First-principles data

Crystal	Space group	Theory	Highest polar longitudinal optical phonon frequency [1/cm]
YCuTe2	P3m1, no. 156	r2SCAN and r2SCAN+rVV10	205
ramsdellite MnO2	-	r2SCAN+U and HSE06	823
ordered GaAs0.75P0.25	P-43m, no. 215	r2SCAN	355
SnGeSiO6	P312	r2SCAN	852